[r2SCAN] NiAg2Al in F-43m, No. 216, in the NiCu2Al lattice: magnetization M = 0.00 μB/atom
[LDA] RhCuAg2 in P4/mmm, No. 123: magnetization M = 0.07 μB/atom